Crystal  Space group  Theory  Result
Y2Sc2Ge2O  I4/mmm  DFT-r2SCAN  number of 4d electrons per yttrium atom in filled states 2.0; yttrium 4d band centre (filled states only, Fermi level at zero) -2.32 eV; number of 3d electrons per scandium atom in filled states 1.7; scandium 3d band centre (filled states only, Fermi level at zero) -3.02 eV; number of 4s electrons per germanium atom in filled states 1.4; germanium 4s band centre (filled states only, Fermi level at zero) -8.79 eV
Sc4CuAgGa2  R-3m  DFT-r2SCAN  number of 3d electrons per scandium atom in filled states 1.8; scandium 3d band centre (filled states only, Fermi level at zero) -1.90 eV; number of 3d electrons per copper atom in filled states 9.7; copper 3d band centre (filled states only, Fermi level at zero) -3.23 eV; number of 4d electrons per silver atom in filled states 9.7; silver 4d band centre (filled states only, Fermi level at zero) -5.45 eV